We ran DFT (r2SCAN) on Pd₆Zn₅As (#71) and found that its absorption cross section per unit volume of a small sphere in water from 400 to 700 nm is 28 μm²/μm³ and its absorption cross section per unit volume of a small sphere in water from 700 to 1350 nm is 3.5 μm²/μm³.